Computed values

## sulvanite-type Cu3VSe4
ensemble Monte Carlo (on r2SCAN's valleys corrected by HSE06) results
electron drift velocity under an applied field of 100 kV/cm: 0.14 10⁷ cm/s

## ordered ZnGeAs0.5P1.5 in No. 5
ensemble Monte Carlo (on r2SCAN's valleys corrected by HSE06) results
electron drift velocity under an applied field of 100 kV/cm: 0.72 10⁷ cm/s

## cesium magnesium telluride (Cs2Mg2Te3) in No. 12
ensemble Monte Carlo (on r2SCAN's valleys corrected by HSE06) results
electron drift velocity under an applied field of 100 kV/cm: 0.83 10⁷ cm/s

## sulvanite-type Cu3NbS4
ensemble Monte Carlo (on r2SCAN's valleys corrected by HSE06) results
electron drift velocity under an applied field of 100 kV/cm: 0.36 10⁷ cm/s

## CaGa2P2 in P63/mmc
ensemble Monte Carlo (on r2SCAN's valleys corrected by HSE06) results
electron drift velocity under an applied field of 100 kV/cm: 1.10 10⁷ cm/s

## magnesium zinc phosphide (Mg2ZnP2) in No. 156
ensemble Monte Carlo (on r2SCAN's valleys corrected by HSE06) results
remark: with couplings borrowed from higher states
electron drift velocity under an applied field of 100 kV/cm: 1.15 10⁷ cm/s